First-principles data

With ωB97M-V//ωB97X-D3(BJ), we obtain for the gas-phase ligand exchange Ru(acac)2(CO)2 + BH3 → RuH(acac)(CO)2 + BH2OC(CH3)(CHC(CH3)(O)) (acac: acetylacetonate) (remark: not checked against measurements) a molar reaction enthalpy Δ_rH at T = 298 K of -109.1 kJ/mol, a reaction Gibbs free energy (T = 100 °C, p = 1 bar) of -124.0 kJ/mol, a reaction Gibbs free energy (T = 200 °C, p = 1 bar) of -128.8 kJ/mol, a reaction Gibbs free energy (T = 300 °C, p = 1 bar) of -133.5 kJ/mol and a reaction Gibbs free energy (T = 400 °C, p = 1 bar) of -138.3 kJ/mol. With r²SCAN-D4//ωB97X-D3(BJ), we obtain for the gas-phase ligand exchange Cu(acac)2 + Si2H6 → CuH(acac) + CH3C(O)CHC(CH3)OSiH2SiH3 (acac: acetylacetonate) (remark: not checked against measurements) a molar reaction enthalpy Δ_rH at T = 298 K of 126.8 kJ/mol. Calculations on the protolytic elimination of HI from SiH2I2 + (CH3)2NNH2 to form SiH2INHN(CH3)2 in the gas phase with CCSD(T)//ωB97X-D3(BJ) yield a molar reaction enthalpy Δ_rH at T = 298 K of 7.0 kJ/mol. With r²SCAN-D4//ωB97X-D3(BJ), we obtain for the gas-phase protolysis NbH2F3 + H2 → NbH3F2 + HF (remark: the same calculation in ωB97M-V missed its lab check on transition metals' reaction enthalpies) a molar reaction enthalpy Δ_rH at T = 298 K of 138.5 kJ/mol. Calculations on the gas-phase reaction Ru(EtCp)(dmpd) + Si(NH2)4 → Ru(EtCp)(NH2) + Si(NH2)3(CH(C(CH2)(CH3))2) (second reactant: a molecular model of an amino group; surface modeled: silicon nitride; dmpd: 2,4-dimethylpentadienyl) with r²SCAN-D4//ωB97X-D3(BJ) (remark: not checked against measurements) yield a molar reaction enthalpy Δ_rH at T = 298 K of 298.9 kJ/mol. With PBE0-D3(BJ)//ωB97X-D3(BJ), we obtain for the insertion reaction TaBr5 + SiHCl → Ta(SiHBrCl)Br4 in the gas phase (remark: the same calculation in ωB97M-V missed its lab check on transition metals' reaction enthalpies; the bond is only partly broken in the product) a molar reaction enthalpy Δ_rH at T = 298 K of -193.1 kJ/mol. Calculations on the insertion reaction IrH(CO)4 + SiCl2 → Ir(SiHCl2)(CO)4 in the gas phase with CCSD(T)//ωB97X-D3(BJ) (remark: the same calculation in ωB97M-V missed its lab check on transition metals' reaction enthalpies) yield a molar reaction enthalpy Δ_rH at T = 298 K of -190.2 kJ/mol. Calculations on the gas-phase protolysis Mo(N(CH3)2)4 + (CH3)3CNH2 → Mo((CH3)3CNH)(N(CH3)2)3 + HN(CH3)2 with r²SCAN-D4//ωB97X-D3(BJ) (remark: the same calculation in ωB97M-V missed its lab check on transition metals' reaction enthalpies) yield a molar reaction enthalpy Δ_rH at T = 298 K of 6.2 kJ/mol. With CCSD(T)//PBE0-D3(BJ), we obtain for the gas-phase reaction IrO3 → IrO2 + O (remark: not checked against measurements; the program warned about an electronic state) an enthalpy change for the reaction at 298 K of 411.8 kJ/mol. Calculations on the reaction Al(CH3)2Cl(g) + Si2Cl6(g) → Al(SiCl3)(CH3)2(g) + SiCl4(g) with PBE0-D3(BJ)//ωB97X-D3(BJ) (remark: not checked against measurements) yield a molar reaction enthalpy Δ_rH at T = 298 K of 67.6 kJ/mol. Calculations on the gas-phase ligand exchange YCl3 + Al(C2H5)3 → Y(C2H5)Cl2 + Al(C2H5)2Cl with r²SCAN-D4//ωB97X-D3(BJ) (remark: not checked against measurements) yield a molar reaction enthalpy Δ_rH at T = 298 K of 45.2 kJ/mol. With PW6B95-D3(BJ)//ωB97X-D3(BJ), we obtain for the ligand-exchange pathway from SiHBr3 + BH3 to SiH2Br2 + BH2Br in the gas phase (remark: not checked against measurements) a molar reaction enthalpy Δ_rH at T = 298 K of -5.0 kJ/mol.